Computed values

Q: What does r²SCAN give for CdSiP2 (I-42d) (-1.5% biaxial strain in the (001) plane)?
A: The V/N is 20.9 A^3/atom.

Q: What does HSE06 give for Na2AsPS4 (P1, no. 1) (uniaxial strain ∥ [001]: +1%)?
A: The calculated direct band gap is 2.400 eV.